(001) rock-salt hafnium mononitride surface (space group Fm3̄m), 13.5 Å film | MACE-MPA-0 (machine-learned potential) | surface energy: 1.4 J/m^2
(100) MnP-type cobalt monophosphide surface, 5.0 Å film | DFT-LDA (remark: doubtful: it includes the strain energy of another functional's geometry) | surface energy: 2.8 J/m^2
corundum-type In2O3 (space group R-3c), (0001) surface, 7.4 Å film | DFT (PBE) | E_vac − E_VBM: 6.6 eV [experimental value: In2O3 (Ia-3): ionisation energy = 8.15 eV]
Ta₃SbN₄O₄ (space group Cm) | r2SCAN meta-GGA (remark: doubtful) | electron effective mass: 0.97 mₑ
HfNbCN (space group R3m), Zr replacing Hf, 25% Zr | r2SCAN+D3(BJ)-ATM | N(E) within ~0.4 eV of EF: 0.317 states/eV per atom
ZrV₂O₆H₂ (space group P3̄m1), 2D slab, 1 layer | DFT (PBEsol) | E_vac − E_VBM: 7.8 eV
Sb4Se3Te3 (space group P2/m), sheet, 2 layers | HSE03 | E_vac − E_VBM: 5.1 eV
(112̄0) CuZnS₂ surface (space group P3m1), 3.8 Å film | r2SCAN meta-GGA | WF: 5.9 eV
TaNbO₅ (space group Immm), Ti replacing Nb, 1 in 4 | DFT (PBE) | lattice constant a: 3.860 Å | cell length b: 7.749 Å | unit-cell parameter c: 13.11 Å | mean dopant-site bond length (CN = 5): 1.948 Å | change in average atomic volume: -0.663 %
2H-WSSe (space group P6₃mc), 2D slab, 3 layers | HSE06@PBE (remark: doubtful) | electron affinity (EA): 3.0 eV
rock-salt YSe (space group Fm-3m) | DFT-LDA | frequency of the highest optical mode at Γ in the computed cell: 220.7 1/cm
ordered Hf₀.₇₅Zr₀.₂₅O₂ (space group P4̄m2), neutral Zr-on-Hf antisite (site 2 of 2), 48-atom cell, from the pure elements | DFT-LDA (remark: doubtful: it includes the strain energy of another functional's geometry) | formation energy: 0.3 eV
NbPt₂Si₃ (space group Pmc2₁), Hf replacing Nb, 1 in 4 | SevenNet-l3i5 (machine-learned potential) | substitution energy E_sub: -0.4 eV
ordered Si₁.₇₅Ge₁.₂₅N₄ (space group P1), Sb replacing Ge (site 1 of 5), 1 in 5 | HSE06@PBE | calculated widest band gap in the vicinity of the Fermi level: 2.369 eV | calculated energy gap between occupied and unoccupied states: 1.046 eV | total spin magnetic moment of the cell: 0.994 Bohr magnetons | largest local spin magnetic moment μ_spin: 0.192 Bohr magnetons
Zn₃BN₃ (space group P4/mmm), neutral vacant B site, 28-atom cell | DFT (PBE) | N(E) within ~0.4 eV of EF: 0.278 states/eV per atom
Hf2SnSiO8 (space group Cmm2), neutral O vacancy (site 4 of 4), 24-atom cell, from the pure elements | r2SCAN meta-GGA | formation energy: 4.5 eV
(001) cubic sodium selenoantimonate surface (space group I4̄3m), 7.4 Å film | DFT (PBEsol) | E_vac − E_VBM: 5.9 eV
(001) rock-salt lutetium bismuthide surface (space group Fm3̄m), 12.3 Å film | DFT-LDA (remark: doubtful: it includes the strain energy of another functional's geometry) | surface energy: 0.7 J/m^2
Ag, (111) film, about 10 Å thick, with Au for the outermost Ag | DFT (PBE) (remark: doubtful) | WF: 5.1 eV
ordered SnS₀.₅Se₀.₅ (space group Pmn2₁) | SevenNet-0 (machine-learned potential) | volume: 27 Å^3/atom
TiSiC2 (space group R3m), (11-20) surface, 7.9 Å film | DFT (PBEsol) | calculated Eg^dir: 0.811 eV
MnTi₂O₄ (space group Fd3̄m) | DFT (PBEsol) | calculated band gap Eg: 0.0 eV
TiBiAlRuO6 (space group R3) | DFT (PBE) | formation energy per atom: -1.9 eV atom⁻¹
SnSiGeO₆ (space group P1), neutral H interstitial, 27-atom cell | PBE+D3(BJ) | calculated widest band gap in the vicinity of the Fermi level: 2.547 eV | calculated energy gap between occupied and unoccupied states: 0.000 eV